compound & symmetry & method & result \\
\hline
RbLiYCl5 & C2/c & r2SCAN+rVV10 & electron density-of-states effective mass 3.3 mₑ; conduction-band effective DOS at room temperature 1.5e+20 cm^-3; CB1–CB2 separation 0.13 eV; m_h* 7.1 mₑ; density-of-states mass m_d* for holes 8.0 mₑ; valence band effective density of states N_v at room temperature 5.7e+20 cm^-3 \\
ErPbTlCl₆ & P-31c & r2SCAN+rVV10 & electron density-of-states effective mass 1.5 mₑ; conduction-band effective DOS at room temperature 4.4e+19 cm^-3; CB1–CB2 separation 0.00 eV; m_h* 1.4 mₑ; density-of-states mass m_d* for holes 1.4 mₑ; valence band effective density of states N_v at room temperature 4.1e+19 cm^-3 \\
Mg₄CaS₅ & C2/m & DFT (r2SCAN) & electron density-of-states effective mass 0.69 mₑ; conduction-band effective DOS at room temperature 1.4e+19 cm^-3; CB1–CB2 separation 0.13 eV; m_h* 1.1 mₑ; density-of-states mass m_d* for holes 2.0 mₑ; valence band effective density of states N_v at room temperature 7.3e+19 cm^-3 \\
MgCdCr4O8 & F-43m & r2SCAN+U & electron density-of-states effective mass 2.1 mₑ; conduction-band effective DOS at room temperature 7.4e+19 cm^-3; CB1–CB2 separation within the CBM spin channel 0.00 eV; m_h* 3.2 mₑ; density-of-states mass m_d* for holes 4.4 mₑ; valence band effective density of states N_v at room temperature 2.4e+20 cm^-3 \\
geigerite (Mn₅(HAsO₄)₂(AsO₄)₂·10H₂O) & - & r2SCAN+U & electron density-of-states effective mass 0.41 mₑ; conduction-band effective DOS at room temperature 6.6e+18 cm^-3; CB1–CB2 separation within the CBM spin channel 1.41 eV; absolute energy difference between the majority- and minority-spin conduction band edges 0.02 eV; m_h* 3.1 mₑ; density-of-states mass m_d* for holes 3.6 mₑ \\
C₁₂H₂₄CoN₁₈O₁₀ & P-1 & r2SCAN+rVV10 & electron density-of-states effective mass 8.4 mₑ; conduction-band effective DOS at room temperature 6.1e+20 cm^-3; CB1–CB2 separation within the CBM spin channel 0.10 eV; absolute energy difference between the majority- and minority-spin conduction band edges 0.14 eV; density-of-states mass m_d* for holes 15 mₑ; valence band effective density of states N_v at room temperature 1.5e+21 cm^-3 \\
MnMg₂AsO₆ & P1 & r2SCAN+U & electron density-of-states effective mass 7.0 mₑ; conduction-band effective DOS at room temperature 4.7e+20 cm^-3; CB1–CB2 separation within the CBM spin channel 1.53 eV; m_h* 11 mₑ; density-of-states mass m_d* for holes 18 mₑ; valence band effective density of states N_v at room temperature 1.9e+21 cm^-3 \\
bodieite (Bi₂SO₁₀Te₂) & - & DFT (r2SCAN) & electron density-of-states effective mass 3.5 mₑ; conduction-band effective DOS at room temperature 1.6e+20 cm^-3; CB1–CB2 separation 0.10 eV; m_h* 4.9 mₑ; density-of-states mass m_d* for holes 4.2 mₑ; valence band effective density of states N_v at room temperature 2.2e+20 cm^-3 \\
Ti₃Mn₅Ca₃Sr₅O₂₄ & P1 & r2SCAN+U & electron density-of-states effective mass 1.3 mₑ; conduction-band effective DOS at room temperature 3.9e+19 cm^-3; CB1–CB2 separation within the CBM spin channel 0.16 eV; absolute energy difference between the majority- and minority-spin conduction band edges 0.00 eV; m_h* 2.5 mₑ; density-of-states mass m_d* for holes 3.8 mₑ \\
TlBr₂ & I4₁/a & r2SCAN+rVV10 & electron density-of-states effective mass 2.1 mₑ; conduction-band effective DOS at room temperature 7.6e+19 cm^-3; CB1–CB2 separation 0.51 eV; m_h* 3.6 mₑ; density-of-states mass m_d* for holes 6.3 mₑ; valence band effective density of states N_v at room temperature 4e+20 cm^-3 \\
Tl3Y2SbSe6 & C2/m & r2SCAN+rVV10 & electron density-of-states effective mass 0.28 mₑ; conduction-band effective DOS at room temperature 3.6e+18 cm^-3; CB1–CB2 separation 0.92 eV; m_h* 0.41 mₑ; density-of-states mass m_d* for holes 0.42 mₑ; valence band effective density of states N_v at room temperature 6.9e+18 cm^-3 \\
GaMnTl₂Se₄ & I-4 & r2SCAN+rVV10 & electron density-of-states effective mass 3.7 mₑ; conduction-band effective DOS at room temperature 1.8e+20 cm^-3; CB1–CB2 separation within the CBM spin channel 0.01 eV; m_h* 2.0 mₑ; density-of-states mass m_d* for holes 2.5 mₑ; valence band effective density of states N_v at room temperature 9.8e+19 cm^-3 \\
AuKH₂F₈ & C2/m & DFT (r2SCAN) & electron density-of-states effective mass 8.7 mₑ; conduction-band effective DOS at room temperature 6.5e+20 cm^-3; CB1–CB2 separation 0.06 eV; m_h* 4.3 mₑ; density-of-states mass m_d* for holes 6.2 mₑ; valence band effective density of states N_v at room temperature 3.8e+20 cm^-3 \\
Ag5PS4Br2 & Amm2 & DFT (r2SCAN) & electron density-of-states effective mass 0.25 mₑ; conduction-band effective DOS at room temperature 3e+18 cm^-3; CB1–CB2 separation 1.35 eV; m_h* 1.6 mₑ; density-of-states mass m_d* for holes 3.2 mₑ; valence band effective density of states N_v at room temperature 1.4e+20 cm^-3 \\
C₂₂H₂₄O₈ & P-1 & r2SCAN+rVV10 & electron density-of-states effective mass 5.8 mₑ; conduction-band effective DOS at room temperature 3.5e+20 cm^-3; CB1–CB2 separation 0.22 eV; m_h* 6.8 mₑ; density-of-states mass m_d* for holes 8.5 mₑ; valence band effective density of states N_v at room temperature 6.2e+20 cm^-3 \\
LiNaCsBr₃ & Cmcm & r2SCAN+rVV10 & electron density-of-states effective mass 0.35 mₑ; conduction-band effective DOS at room temperature 5.2e+18 cm^-3; CB1–CB2 separation 0.78 eV; m_h* 5.3 mₑ; density-of-states mass m_d* for holes 6.5 mₑ; valence band effective density of states N_v at room temperature 4.1e+20 cm^-3 \\
Cu₃LaSe₃ & P-31m & DFT (r2SCAN) & electron density-of-states effective mass 2.1 mₑ; conduction-band effective DOS at room temperature 7.6e+19 cm^-3; CB1–CB2 separation 0.16 eV; m_h* 0.65 mₑ; density-of-states mass m_d* for holes 1.2 mₑ; valence band effective density of states N_v at room temperature 3.4e+19 cm^-3 \\
Na3Sc3CrO8 & R-3m & r2SCAN+U & electron density-of-states effective mass 9.3 mₑ; conduction-band effective DOS at room temperature 7.1e+20 cm^-3; CB1–CB2 separation within the CBM spin channel 1.40 eV; m_h* 6.0 mₑ; density-of-states mass m_d* for holes 9.5 mₑ; valence band effective density of states N_v at room temperature 7.4e+20 cm^-3 \\
Ac₂CN₂Se₂ & C2/m & DFT (r2SCAN) & electron density-of-states effective mass 3.6 mₑ; conduction-band effective DOS at room temperature 1.7e+20 cm^-3; CB1–CB2 separation 0.58 eV; m_h* 1.2 mₑ; density-of-states mass m_d* for holes 3.3 mₑ; valence band effective density of states N_v at room temperature 1.5e+20 cm^-3 \\
RhTlLi₂F₆ & C2/c & DFT (r2SCAN) & electron density-of-states effective mass 2.8 mₑ; conduction-band effective DOS at room temperature 1.2e+20 cm^-3; CB1–CB2 separation 0.07 eV; m_h* 7.3 mₑ; density-of-states mass m_d* for holes 10 mₑ; valence band effective density of states N_v at room temperature 8.1e+20 cm^-3 \\
ZnTlCsF₆ & Imma & DFT (r2SCAN) & electron density-of-states effective mass 0.71 mₑ; conduction-band effective DOS at room temperature 1.5e+19 cm^-3; CB1–CB2 separation 1.79 eV; m_h* 1.6 mₑ; density-of-states mass m_d* for holes 1.9 mₑ; valence band effective density of states N_v at room temperature 6.5e+19 cm^-3 \\
HgAc₂O₄ & C2/m & DFT (r2SCAN) & electron density-of-states effective mass 0.96 mₑ; conduction-band effective DOS at room temperature 2.4e+19 cm^-3; CB1–CB2 separation 1.23 eV; m_h* 7.7 mₑ; density-of-states mass m_d* for holes 11 mₑ; valence band effective density of states N_v at room temperature 9.7e+20 cm^-3 \\
UGd₂Se₅ & Pnma & DFT (r2SCAN) & electron density-of-states effective mass 2.1 mₑ; conduction-band effective DOS at room temperature 7.5e+19 cm^-3; CB1–CB2 separation within the CBM spin channel 0.23 eV; m_h* 2.0 mₑ; density-of-states mass m_d* for holes 3.1 mₑ; valence band effective density of states N_v at room temperature 1.4e+20 cm^-3 \\
Mn₉Zn₂O₁₃ & P-1 & r2SCAN+U & electron density-of-states effective mass 4.3 mₑ; conduction-band effective DOS at room temperature 2.2e+20 cm^-3; CB1–CB2 separation within the CBM spin channel 0.45 eV; m_h* 2.8 mₑ; density-of-states mass m_d* for holes 5.1 mₑ; valence band effective density of states N_v at room temperature 2.9e+20 cm^-3 \\